Simulation summary

Q: What does rev-vdW-DF2 give for the elementary step Mo(CO)(NO)* + * → Mo(CO)* + NO* on Mo(110) (remark: this method puts whole depositions too far uphill)?
A: The energy of reaction with all species adsorbed separately is 0.44 eV.

Task: estimate the RPBE//rev-vdW-DF2 result for the reaction CHCCHCHCHC* → CHCCH* + CHCHC* on Si-terminated IrSi(011) (axes b < a < c) (remark: not checked against measurements).
Answer: energy of reaction with all species adsorbed separately 0.34 eV

Task: estimate the HSE06-D3(BJ)//r2SCAN+rVV10 result for the reaction H* + H* → H2(g) (recombinative desorption) at the two atoms of one dimer (Ge-H and Ge-H) on H-covered Si(001)-2×1 (surface supercell of 2.36 nm²) (remark: not checked against measurements).
Answer: energy change of reaction, final state = separated products 1.54 eV, reaction energy with products still adsorbed 1.44 eV and desorption energy of the gas-phase product 0.09 eV

Task: estimate the r2SCAN+rVV10//rev-vdW-DF2 result for the reaction between adsorbed NH2 and adsorbed O giving adsorbed NH and adsorbed OH on Si-terminated C49-TiSi2(021) (indexed with a < c < b) (remark: not checked against measurements).
Answer: energy of reaction with all species adsorbed separately 0.50 eV